Calculations on a free pair of neutral silicon and lutetium atoms (lowest potential curve found, separated-atom asymptote set to zero) with scalar-relativistic r2SCAN (remark: not checked against measurements) yield an interaction energy at a separation of 0.25 Å of 9384.5 eV, an interaction energy at a separation of 0.3 Å of 5938.8 eV, an interaction energy at a separation of 0.35 Å of 3951.4 eV, an interaction energy at a separation of 0.4 Å of 2742.0 eV, an interaction energy at a separation of 0.45 Å of 1956.5 eV and an interaction energy at a separation of 0.5 Å of 1416.3 eV.

Calculations on the reaction cyclo[CCCHCHCH]* → CCHCHCHC* on Mo/Si-terminated tetragonal MoSi2(110) with optB88-vdW//rev-vdW-DF2 (remark: the same calculation in rev-vdW-DF2 missed its lab check; a much lower path may exist) yield an activation energy (E<sub>a</sub>) relative to the adsorbed reactant state of 1.86 eV.

Calculations on cubic molybdenum in Im-3m (tensile loading in the [100] direction, uniaxial stress state) with DFT (r2SCAN) yield a volume change at 1% tensile strain of 0.5 %, a volume change at 2.5% tensile strain of 1.3 %, a volume change at 5% tensile strain of 2.6 %, a volume change at 7.5% tensile strain of 3.7 %, a volume change at 10% tensile strain of 4.8 % and a volume change at 12.5% tensile strain of 5.4 %.

Calculations on the reaction Cu(hfac)2(g) + 8/3 Al(CH3)3(g) → CuAl2(s) + 2/3 Al(hfac)(CH3)2(g) + 4/3 CF2CCHCCF(g) + 8/3 CO(g) + 4 CH4(g) + 4 HF(g) (hfac: hexafluoroacetylacetonate) with RPBE//rev-vdW-DF2 (remark: this method missed its lab check, putting depositions too far uphill) yield a reaction energy without zero-point or thermal corrections of 2.54 eV, a reaction free energy at 200 °C with each gas at 1 bar of -3.89 eV, a reaction free energy at 300 °C with each gas at 1 bar of -5.14 eV and a reaction free energy at 400 °C with each gas at 1 bar of -6.38 eV.

Calculations on C<sub>2</sub>H<sub>2</sub> adsorbed on OH-terminated amorphous Al<sub>2</sub>O<sub>3</sub> (7.2 OH nm⁻²) (molecular adsorption, coverage 0.90 nm⁻²) with r2SCAN+rVV10 (remark: one small patch, and a learned potential made the glass; the surface is metastable, as it has a lower form; at best metastable, as a reacted form is lower in r2SCAN+rVV10) yield an adsorbate-induced shift of the vacuum level of -0.13 eV.

Calculations on As replacing Zn (As<sub>Zn</sub>) in zinc-blende ZnTe with hybrid DFT (HSE06) (remark: a further charge may be stable) yield a maximum stable charge state of 1 e.

Calculations on a F interstitial (F<sub>i</sub>) in zinc-blende Si<sub>0.5</sub>Ge<sub>0.5</sub> (an ordered alloy, charge -1, atom: Si with 4 Ge at 2.39 to 2.42 Å and 1 F at 2.52 Å, 2.5 Å from the defect) with HSE06 ΔSCF on r2SCAN geometries (remark: such values missed their lab check; one k-point can split like atoms by about 0.3 eV; the frozen core may make Si's shifts 10 to 20% too large) yield a Si 2p core-level binding energy shift from the defect-free crystal of -0.32 eV.

Calculations on the gas-phase dissociative electron attachment e⁻ + Si(iPr)Cl2 → SiCl2 + iPr⁻ with PBE0-D3(BJ)//ωB97X-D3(BJ) (remark: not checked against measurements) yield a thermodynamic threshold (T = 0 K) of 2.25 eV.

With ωB97M-V//r2SCAN+rVV10, we obtain for the reaction O-Hf(NMe2)3* → O-HfH(NMe2)2* + MeN=CH2 (β-hydride elimination; following O-H* + Hf(NMe2)4 → O-Hf(NMe2)3* + HNMe2; the grafted Hf is bonded to two O of the surface) on hydroxylated monoclinic HfO<sub>2</sub>(-111) with 2.3 terminal and 2.3 bridging OH/nm² (slab model with a 1.31 nm² lateral cell) (remark: not checked against measurements; the saddle may be that of another motion) an E<sub>a</sub> of 1.89 eV, a ΔE‡_rev (adsorbed products) of 0.32 eV and an overall activation energy, largest rise from any state to a later one, with desorption included of 2.39 eV.

With scalar-relativistic ωB97M-V, we obtain for a free pair of neutral sulfur and barium atoms (lowest potential curve found, separated-atom asymptote set to zero) (remark: not checked against measurements) an interaction energy at a separation of 2 Å of -1.117 eV and an interaction energy at a separation of 2.2 Å of -3.428 eV.

With RPBE//rev-vdW-DF2, we obtain for the bond scission of adsorbed CHCHC that gives CHC* and CH* on the Si-terminated (111) surface of NiSi<sub>2</sub> (remark: not checked against measurements) an energy of reaction with all species adsorbed separately of 1.55 eV.

Calculations on a C atom (in CH3O3S; bonded to 3 H and S) of reacted MeSO3H (split into CH3O3S (on Si) and H (on N)) on amorphous Si<sub>3</sub>N<sub>4</sub> (NH<sub>2</sub>: 4.3 nm⁻², NH: 4.3 nm⁻²) (adsorbed at an areal density of 0.86/nm²) with HSE06 ΔSCF on r2SCAN+rVV10 geometries (remark: not checked against measurements; one small patch, and a learned potential made the glass; the surface is metastable, as it has a lower form; other products may be lower) yield a shift in carbon 1s binding energy from that of carbon bonded to 3 H and S in methanesulphonic acid vapour of -1.42 eV.

Calculations on the gas-phase dissociative ionization e⁻ + MoOCl(NEtMe) → MoO(NEtMe)⁺ + Cl + 2 e⁻ with PBE0-D3(BJ)//ωB97X-D3(BJ) (remark: not checked against measurements; a ground state's spin is unsure) yield a thermodynamic threshold (T = 0 K) of 11.52 eV.

With DFT (r2SCAN), we obtain for rhombohedral Mg<sub>2</sub>Ni<sub>3</sub>P in R-3m (r2SCAN-relaxed structure) a specific Sharvin conductance, (0001) plane of 1.01 ×10¹⁵ S/m², a specific Sharvin conductance, (10-10) plane of 0.542 ×10¹⁵ S/m², a specific Sharvin conductance, (11-20) plane of 0.530 ×10¹⁵ S/m² and a specific Sharvin conductance, (10-11) plane of 0.588 ×10¹⁵ S/m².

With B2GP-PLYP-D3(BJ)//ωB97X-D3(BJ), we obtain for the dipolar dissociation (DD) channel e⁻ + HfHF → H⁻ + [HfF]⁺ + e⁻ (gas phase) (remark: not checked against measurements) a thermodynamic threshold (T = 0 K) of 9.19 eV.

With rev-vdW-DF2, we obtain for the reaction CH<sub>3</sub>N(CH)CH<sub>2</sub>CN(CH<sub>3</sub>)CH<sub>3</sub>* + O* → CH<sub>3</sub>N(C)CH<sub>2</sub>CN(CH<sub>3</sub>)CH<sub>3</sub>* + OH* on the Ni(111) surface (remark: a lower path, on which other bonds change too, may exist) a length of the breaking C-H bond in the transition state of 1.38 Å, a forming H-O bond distance at the TS of 1.31 Å, an imaginary frequency of the transition state (magnitude, rigid slab) of 1578 cm^-1, a transition-state net Bader charge of the adsorbate of -1.27 e and a zero-point energy correction to the forward activation energy of -0.17 eV.